First-principles data

DFT-PBEsol predicts that the (11-20) surface of Y3Se2 (R-3m) (5.8 Å film) has a density of states within about 0.2 eV of the Fermi level of 1.044 states/eV per atom.
HSE12s predicts that titanium monosilicide (TiSi) (No. 63) has a density of states within about 0.2 eV of the Fermi level of 0.276 states/eV per atom and a mean Fermi velocity of 3.956 10⁵ m/s.
DFT-PBEsol gives a slab cut parallel to the (112̄0) plane of palladium monotelluride (PdTe) (≈10 Å thick, Pd → Fe substitution at the outermost Pd sites) a density of states within about 0.2 eV of the Fermi level of 0.772 states/eV per atom and a largest spin moment on one atom of 1.835 μB.
DFT (LDA) predicts that KNaCd₂Sb₂ (No. 164) has a density of states within about 0.2 eV of the Fermi level of 0.052 states/eV per atom.
DFT-PBEsol predicts that the (112̄0) surface plane of SrLaPt₂As₂ (No. 164) (t_film = 4.3 Å) has a density of states within about 0.2 eV of the Fermi level of 0.329 states/eV per atom.
DFT (r2SCAN) predicts that the (101̄1) surface plane of Nb₆Ru₇ (No. 166) (t_film = 8.7 Å) has a density of states within about 0.2 eV of the Fermi level of 0.901 states/eV per atom.
HSE03 gives the (110) surface of Ba2Ca3Ag2 (C2/m) (4.2 Å film) a density of states within about 0.2 eV of the Fermi level of 0.811 states/eV per atom.
SG4 gives the (1 0 0) surface plane of SrNi₂Si (No. 59) (t_film = 6.0 Å) a density of states within about 0.2 eV of the Fermi level of 0.643 states/eV per atom.
DFT-PBEsol gives the (1 0 0) surface plane of La₅Se₄S (No. 139) (t_film = 8.5 Å) (remark: doubtful) a density of states within about 0.2 eV of the Fermi level of 0.738 states/eV per atom.
DFT (r2SCAN) gives the (010) surface of YIrSi (Pnma) (8.4 Å film) a density of states within about 0.2 eV of the Fermi level of 0.520 states/eV per atom.
DFT-PBEsol gives the (1 0 1) surface plane of Zr₂Co₂Sn (No. 127) (t_film = 11.9 Å) a density of states within about 0.2 eV of the Fermi level of 0.883 states/eV per atom.
DFT (r2SCAN) gives the (0 0 1) surface plane of MnP-type nickel monosilicide (No. 62) (t_film = 8.3 Å) a density of states within about 0.2 eV of the Fermi level of 0.463 states/eV per atom.
r²SCAN+D3(BJ) predicts that a freestanding sheet of WMoTe₄ (No. 31) (1L) has a density of states within about 0.2 eV of the Fermi level of 0.133 states/eV per atom.
DFT (LDA) gives rhombohedral nickel subselenide a density of states within about 0.2 eV of the Fermi level of 0.428 states/eV per atom.
rMS-RPBEl gives a slab cut parallel to the (001) plane of IrRh₂ (~11 Å thick) a density of states within about 0.2 eV of the Fermi level of 1.205 states/eV per atom.
DFT-PBEsol predicts that the (1 0 0) surface plane of Pd₂Ni (No. 12) (t_film = 9.8 Å) has a density of states within about 0.2 eV of the Fermi level of 1.613 states/eV per atom, a spin polarisation near the Fermi level of -67.46 % and a largest spin moment on one atom of 0.962 μB.